Computed values

| Compound | Case | Functional | Remark | Result |
|---|---|---|---|---|
| GaN(0001) with three F for every four top Ga atoms | ligand transfer F* + TiCl4 → Cl* + TiFCl3, which hands Cl to a top Ga atom (originally bonded to 3 N and 3 F), 1.40 nm² cell | HSE06-D3(BJ)//r2SCAN+rVV10 | r2SCAN+rVV10 missed its lab check on barriers; a higher saddle may lie on the way; a lower path may exist; other bonds change too; the polar slab has an unscreened field; the saddle may be that of another motion | reaction barrier with respect to the adsorbed reactant 0.62 eV; ETS − E_separated reactants -2.06 eV; Ea,rev (from the adsorbed products) 0.15 eV |
| otherwise adsorbate-free Si0.5Ge0.5(001) 2×1 surface, epitaxially strained to Si (−2.0%) | reaction Si2H5* → SiH2* + SiH3* (decomposition of an adsorbed fragment; the group's SiH3 moves to a surface Si atom that is two bonds from its site, and its Si atom bonds to a surface Ge atom that is two bonds from its site) at the two atoms of one dimer (Si-Si2H5 and Si-H), 2.36 nm² cell | rev-vdW-DF2//r2SCAN+rVV10 | r2SCAN+rVV10 missed its lab check on barriers; a lower path may exist; one random arrangement of the alloy; the reference surface isn't in its lowest form | activation barrier relative to the start of the reaction pathway 1.77 eV |
| reaction Ru(C6H6)(chd)* → Ru(C6H6)* + chd* on Ru(0001) precovered with 7.5 CO per nm² | 1.59 nm² cell, chd: 1,3-cyclohexadiene | r2SCAN+rVV10//rev-vdW-DF2 | the same calculation in rev-vdW-DF2 missed its lab check on clean surfaces' barriers; the barrier may be too high, as the path starts above the reactants' lowest state; the path may rise further; only an estimate, as no saddle converged | activation barrier relative to the adsorbed reactant 2.24 eV |
| gaseous Ru(vtms)(CO)3 | name: tricarbonyl(vinyltrimethylsilane)ruthenium | ωB97M-V without VV10//ωB97X-D3(BJ) | - | μ 2.25 D |